* α-quartz SiO2 (P3221), Hf on Si's site next to interstitial H, charge +1, C1 symmetry: PBEsol at r2SCAN's lattice (remark: further local modes may be missing) hydrogen–oxygen bond distance in the defect center 1.027 Å, H...O separation between the hydrogen of the defect and the closest acceptor it points towards 1.715 Å